Calculated properties

1. vitreous GeS2, reaction S-S + HF → S-F + H-S of one molecule with one S-S bond, at one 2.02 Å bond picked for a low product and as typical, with the attacked S bonded to 1 S and 1 Ge, and the leaving S to 1 S and 1 Ge at an angle of 105° to the bond: PBE0-D3(BJ) on r2SCAN+rVV10 geometries (remark: a learned potential made the glass) computed gamma-point energy gap of the simulation cell before exposure to the molecule 3.00 eV, computed Eg (supercell, Γ, pre-reaction complex) 2.98 eV, computed Eg (Γ point, TS) 2.98 eV, computed Γ–Γ gap of the periodic cell in the product configuration 3.02 eV
2. clean (111) surface of copper, reaction AlMe2(OiPr) → AlMe(OiPr)* + Me* (AlMe2(OiPr) = isopropoxodimethylaluminium) at a full inhibitor layer of acetic acid (bound by AcOH → C2H3O2* + ½ H2; 6.7 per nm²), less one molecule per cell,, simulation cell cross-section 1.48 nm²: optB88-vdW//r2SCAN+rVV10 (remark: not checked against measurements; an unconfirmed saddle; the inhibitors move aside, over an unknown barrier) transition-state level, with the zero of energy at the separated reactants -0.11 eV, ΔE‡ (from the adsorbed state) 1.11 eV, ΔETS, inhibited minus uninhibited surface, each at its best site 0.67 eV